RuIr2Co (C2/m), +0.8% biaxial strain in the (001) plane by BLYP -> net magnetic moment 0.3 μB per atom